DFT results

Al3Sc [Pm-3m], L12 structure, in shear on (001) along [100], other stresses relaxed | GGA-PBEsol | true shear stress at a shear strain of 21% 9.59 GPa